Simulation summary

With r2SCAN, we obtain for the (0001) surface of MgNi2Cu3 in R-3m (18.8 Å film) an average nearest-neighbor distance of 2.487 angstrom, a film thickness t from the outermost nuclear positions of 17.49 angstrom and a shortest interatomic distance d_min of 2.429 angstrom. With HSE06, we obtain for the (11-20) facet of ZnO (zinc oxide) in No. 160 (4.8 Å thick film) an average nearest-neighbor distance of 1.894 angstrom, a film thickness t from the outermost nuclear positions of 3.218 angstrom and a shortest interatomic distance d_min of 1.853 angstrom. With HSE06, we obtain for the (100) surface of Ga5N2P3 in Imm2 (5.4 Å film) an average nearest-neighbor distance of 2.076 angstrom, a film thickness t from the outermost nuclear positions of 4.450 angstrom and a shortest interatomic distance d_min of 1.869 angstrom. With PBEsol, we obtain for the (11-20) facet of PtAgBi6 intermetallic in No. 148 (7.0 Å thick film) an average nearest-neighbor distance of 2.831 angstrom, a film thickness t from the outermost nuclear positions of 6.295 angstrom and a shortest interatomic distance d_min of 2.739 angstrom. Calculations on the (010) facet of MoSi3C4 in No. 8 (7.7 Å thick film) with r2SCAN yield an average nearest-neighbor distance of 1.861 angstrom, a film thickness t from the outermost nuclear positions of 6.206 angstrom and a shortest interatomic distance d_min of 1.783 angstrom. With PBEsol, we obtain for a (001) slab of LaSi (lanthanum silicide) (around 12 angstroms thick, outermost lanthanum swapped out for yttrium) an average nearest-neighbor distance of 2.754 angstrom, an out-of-plane distance between the outermost atoms of 9.887 angstrom and a minimum distance d_min from a substitution site to any atom in the rest of the slab of 2.880 angstrom. Calculations on the (100) facet of Sr2Pd2Ag intermetallic in No. 127 (18.5 Å thick film) with r2SCAN yield an average nearest-neighbor distance of 2.865 angstrom, a film thickness t from the outermost nuclear positions of 18.16 angstrom and a shortest interatomic distance d_min of 2.665 angstrom. With r2SCAN, we obtain for the (110) surface of NbRuCu in I4mm (4.6 Å film) an average nearest-neighbor distance of 2.466 angstrom, a film thickness t from the outermost nuclear positions of 2.446 angstrom and a shortest interatomic distance d_min of 2.397 angstrom. Calculations on the (11-20) facet of Ni2AuSn4 intermetallic in No. 166 (10.5 Å thick film) with r2SCAN yield an average nearest-neighbor distance of 2.588 angstrom, a film thickness t from the outermost nuclear positions of 8.807 angstrom and a shortest interatomic distance d_min of 2.508 angstrom. With r2SCAN, we obtain for the (11-20) surface of Hf2InC in R3m (6.6 Å film) an average nearest-neighbor distance of 2.367 angstrom, a film thickness t from the outermost nuclear positions of 4.874 angstrom and a shortest interatomic distance d_min of 2.107 angstrom. Calculations on the (100) facet of Sc2Ga3AlN6 (scandium gallium aluminum nitride) in No. 12 (13.6 Å thick film) with HSE06 yield an average nearest-neighbor distance of 2.045 angstrom, a film thickness t from the outermost nuclear positions of 11.99 angstrom and a shortest interatomic distance d_min of 1.979 angstrom. Calculations on a nanosheet of ordered GaTe0.5S0.5 in No. 12 (2 layers thick) with HSE06+D3 yield an average nearest-neighbor distance of 2.422 angstrom, an out-of-plane distance between the outermost atoms of 13.69 angstrom and an average interlayer distance d of 8.472 angstrom. Calculations on the (0001) facet of Pd3Zn2Al2 intermetallic in No. 166 (6.8 Å thick film) with r2SCAN yield an average nearest-neighbor distance of 2.509 angstrom, a film thickness t from the outermost nuclear positions of 5.089 angstrom and a shortest interatomic distance d_min of 2.483 angstrom. Calculations on the (100) facet of WRh intermetallic in No. 51 (8.8 Å thick film) with r2SCAN yield an average nearest-neighbor distance of 2.609 angstrom, a film thickness t from the outermost nuclear positions of 6.639 angstrom and a shortest interatomic distance d_min of 2.585 angstrom. Calculations on the (001) facet of Cu2In intermetallic in No. 63 (10.7 Å thick film) with r2SCAN yield an average nearest-neighbor distance of 2.568 angstrom, a film thickness t from the outermost nuclear positions of 9.248 angstrom and a shortest interatomic distance d_min of 2.489 angstrom. With HSE06, we obtain for the (111) facet of antifluorite K2Po (9.6 Å thick film) an average nearest-neighbor distance of 3.606 angstrom, a film thickness t from the outermost nuclear positions of 7.078 angstrom and a shortest interatomic distance d_min of 3.590 angstrom.